1. ion-pair production in the gas phase (e + SnFCl$_3$ → SnFCl$_2$⁺ + Cl⁻ + e): CCSD(T)//ωB97X-D3(BJ) (remark: not checked against measurements) reaction threshold energy from thermochemistry at 0 K 9.10 eV
2. polar Pca2₁ phase of HfO$_2$ with 6.25 cat.% Sc and compensating vacancies on 1.56% of O sites, (111) film at -2% biaxial strain, one quasi-random Hf30Sc2O63 cell, single domain, axis 1 the long one and 3 along the polarization as counted from fluorite: r2SCAN+rVV10 (remark: not checked against measurements) elastic modulus C11 442 GPa, elastic modulus C22 420 GPa, elastic modulus C33 414 GPa, elastic modulus C23 146 GPa, elastic modulus C13 144 GPa, elastic modulus C12 186 GPa
3. F in place of one Ni atom 2.1 Å below the Al/Ni-terminated NiAl(110) surface: r2SCAN+rVV10 on rescaled rev-vdW-DF2 geometries (remark: the same calculation in rev-vdW-DF2 missed its lab check on pure metals) E$_{sub}$ (F from HF(g) − ½ H$_2$(g), Ni to FM bulk Ni) 1.79 eV, impurity segregation energy, E(this site) − E(same site type 4.2 Å deep) -0.05 eV
4. the reaction SiH3Cl* → SiH2Cl* + H* on Ni/Si-terminated NiSi(111) precovered with 2.6 Si per nm², 1.16 nm² cell: harmonic transition-state theory on optB88-vdW//rev-vdW-DF2 (remark: the same calculation in rev-vdW-DF2 missed its lab check on clean surfaces' barriers) log10 of the forward rate coefficient in s⁻¹ at 200 °C 7.8, log10 of the forward rate coefficient in s⁻¹ at 300 °C 8.4, log10 of the forward rate coefficient in s⁻¹ at 400 °C 8.8, log10 of the reverse rate constant in s⁻¹ at 300 °C, per site at unit coverages 3.4, base-10 logarithm of the reactive sticking coefficient at 300 °C -3.3
5. amorphous In-Ga-Zn-O (In:Ga:Zn = 1:3:6), Zn atom (bonded to 4 O; 2.23 Å from the defect) at an O vacancy (charge +2; the missing O was bonded to 2 In, 1 Ga and 1 Zn; nearest metals In at 2.0 Å, Zn at 2.2 Å, Ga at 2.3 Å, In at 2.7 Å and Zn at 3.3 Å): r2SCAN (remark: such values missed their lab check; a learned potential made the glass; includes a lasting rearrangement of the glass) electric quadrupole interaction constant C_Q(⁶⁷Zn) 23.6 MHz, EFG asymmetry parameter η 0.55
6. the aqueous cleavage of the Si-O bond of SiF3-OSiH3 (a cluster model of SiO2) by H2PO4⁻, 3 further explicit waters, etchant at 1 mol/L, associative path: r2SCAN-D4/SMD//B3LYP-D4 (remark: this method missed its lab check) ΔG$_{RC}$ relative to isolated reactants (T = 25 °C) 20.3 kJ mol⁻¹, relative free energy ΔG of the adduct IM1 at 25 °C (separated reactants taken as zero) -21.2 kJ mol⁻¹, Gibbs energy of the Si–O bond-forming transition state (TS2) at 25 °C measured from the reactants at infinite separation -2.2 kJ mol⁻¹, ΔG(IM2) relative to isolated reactants (adduct, T = 25 °C) -21.1 kJ mol⁻¹, G(TS3, 2 H transfers) − ΣG(isolated reactants) at 25 °C -10.2 kJ mol⁻¹, Gibbs energy of the third reaction intermediate (adduct) minus the summed Gibbs energies of the individual reactants at 25 °C -5.3 kJ mol⁻¹
7. amorphous In-Ga-Zn-O (In:Ga:Zn = 3:1:2), In atom (bonded to 5 O at 2.07 to 2.23 Å), defect-free, quenched sample 5: HSE06 on r2SCAN geometries (remark: such values missed their lab check, which had only other elements; a learned potential made the glass) ¹¹⁵In nuclear quadrupole coupling constant (C_Q) 341 MHz
8. tetragonal Ca-Ga compound CaGa$_4$ (I4/mmm), r2SCAN structure: HSE06 mean Fermi velocity v$_F$ 12.2 ×10⁵ m/s
9. gaseous V(O)H, name: hydridooxovanadium: ωB97M-V//ωB97X-D3(BJ) (remark: not checked against measurements) vertical ionisation energy (VIE) 8.63 eV, adiabatic ionization potential 8.24 eV, EA (vertical) 1.10 eV, EA_ad 1.21 eV, vertical detachment energy of the anion 1.30 eV
10. outward diffusion of O at the Al-terminated γ-TiAl(110) surface, indices of the four-atom cell, 1.5 O atoms/nm², from its most stable site up to 2.15 Å deep to that on the surface: RPBE on rescaled rev-vdW-DF2 geometries (remark: not checked against measurements) overall classical barrier height (ZPE excluded) 0.98 eV
11. Si$_{27}$C$_{18}$O$_{45}$H$_{54}$ model of organosilicate glass (SiCOH) with a methyl-to-silicon ratio of 2:3, reaction Si-O + HBr → Si-Br + H-O of one molecule with one Si-O bond, at one 1.62 Å bond picked as typical, with the attacked Si bonded to 4 O, and the leaving O to 2 Si at an angle of 139° to the bond: r2SCAN on r2SCAN+rVV10 geometries (remark: barely checked against measurements; the glass is a bond-switching model; probably about 0.2 eV too low, to judge by coupled cluster on molecules) energy of the activated complex relative to the free gas and the bare glass 1.51 eV, E$_a$ (from the molecule's lowest state next to the bond) 1.64 eV
12. the gas-phase dissociation Mo(C2H4)(CO)4 → Mo(CO)4 + C2H4: B2GP-PLYP-D3(BJ)//ωB97X-D3(BJ) (remark: not checked against measurements) bond cleavage energy at 0 K 1.39 eV
13. bare TiN(100), surface N atom (bonded to 5 Ti, and to Si of the adsorbate; level with the adsorbate-free surface's top heavy atom) beside intact adsorbed Si2H6, coverage 0.86 per nm²: r2SCAN ΔSCF on r2SCAN+rVV10 geometries (remark: its lab check passed, but had no case like this) E$_B$(N 1s) (E$_F$ = 0, calibrated to one experimental line) 397.49 eV, E$_B$(N 1s) − E$_B$(substrate N 1s) 0.28 eV, initial-state part of BE(N 1s) − BE(substrate N 1s) 0.03 eV, final-state (screening) contribution to the N 1s binding energy shift from the substrate line 0.25 eV
14. the aqueous cleavage of the Ge-O bond of GeF3-OSiH3 (a cluster model of SiGe's oxide) by H3PO4, 3 further explicit waters, etchant at 1 mol/L, associative path: ωB97M-V/C-PCM//B3LYP-D4 (remark: this method missed its lab check) ΔG‡(25 °C, largest rise from reactants or any earlier minimum) 57.9 kJ mol⁻¹, common logarithm of the transition-state theory (TST) rate per bond per second in 1 molar etchant at 25 °C 2.6
15. bare AlN(10-10), band of the antisymmetric C-H stretch of CH3 bonded to N (4 modes per cell) at the reacting site after the step SiMe3(NMe2) → SiMe3* + NMe2*, 0.9 nm² cell: PBEsol (remark: the product may have lower forms) ω$_{harm}$ (intensity-weighted mean) 2894 1/cm
16. tin-doped tetragonal-phase Hf$_{0.5}$Zr$_{0.5}$O$_2$ (P42/nmc), doping level 18.8% of cation sites, stress-free, one quasi-random Hf13Zr13Sn6O64 cell: r2SCAN (remark: the same calculation in r2SCAN+rVV10 missed its lab check) energy referenced to the polar Pca21 structure 38.0 meV per formula unit